DFT results

Na2ScBr5 in Cmcm; r²SCAN+rVV10; shortest Sc–Br bond length: 2.55 Å; shortest Na–Br bond length: 2.83 Å
MgPdO3 in R3c; r²SCAN + SOC; hole-band spin splitting: 12 meV; spin-splitting coefficient α_VB: 0.10 eV Å; CB spin splitting: 5 meV; linear spin-splitting coefficient of the conduction band: 0.14 eV Å
Sr4Zn2In in R-3m; DFT-r2SCAN; size of the In NMR quadrupolar coupling C_Q: 11.8 MHz; highest NQR transition frequency for In: 1.97 MHz
NdTm3S6 in P21/m; r²SCAN shifted to the HSE06 gap; long-wavelength refractive index: 2.50; high-frequency dielectric constant: 6.23; refractive index at 589 nm: 2.66; Δn(λ → ∞): 0.023; birefringence at 589 nm: 0.035; optical absorption edge at 1 μm⁻¹ (direct transitions only): 2.48 eV
AgMnIrCl6 in P-31c; DFT-HSE06; theoretical energy band gap: 3.3 eV
Rb2SiTeSe2 in C2/m; r²SCAN+rVV10 shifted to the HSE06 gap; theoretical offset of the absorption onset above the band gap: 0.64 eV; optical absorption edge at 10 μm⁻¹ (direct transitions only): 3.79 eV; direct absorption coefficient at 589 nm: 0.00 per μm; photovoltaic efficiency limit of a 0.5 μm film from direct optical transitions: 3.9 %
Zr3Pd4P4 in Pm; DFT-r2SCAN; solar absorptance of an opaque sample: 49 %; T_lum (film thickness 10 nm): 22 %; hyperbolic window width: 0.00 eV; average imaginary part of the interband relative permittivity (800–2500 nm): 24
CaCoSnO4 in Imma; r²SCAN+U; number of electrons in occupied 2p states per O atom: 5.2; barycentre of the filled part of the O 2p band referenced to the valence band edge E_v: -2.81 eV
Eu2RhSbO7 in Imma; DFT-r2SCAN; rhodium site moment: -0.22 μB
C12H14F3NO4SSn in P-1; r²SCAN+rVV10; average partial charge on nitrogen by Bader partitioning: -1.33 e; average partial charge on hydrogen by Bader partitioning: 0.03 e; average partial charge on tin by Bader partitioning: 1.44 e; average partial charge on carbon by Bader partitioning: 0.28 e; average partial charge on oxygen by Bader partitioning: -1.36 e; average partial charge on sulfur by Bader partitioning: 3.47 e
Pb2Sn3Se6 in C2/m; r²SCAN+rVV10; average partial charge on lead by Bader partitioning: 0.91 e; average partial charge on tin by Bader partitioning: 1.08 e; average partial charge on selenium by Bader partitioning: -0.84 e
Ti4VCo3 in Pmmm; DFT-r2SCAN; average Bader volume of Ti: 10.6 Å³; average Bader volume of V: 15.6 Å³; average Bader volume of Co: 17.7 Å³